* hexagonal ZrVS4 (space group P-6m2, #187), Cl substitutional on S (Cl(S)) (next to 3 Zr), +1% (0001) epitaxial strain, dopant fraction 1/16: r²SCAN (remark: doubtful: it includes the strain energy of another functional's geometry) ΔE_sub -0.94 eV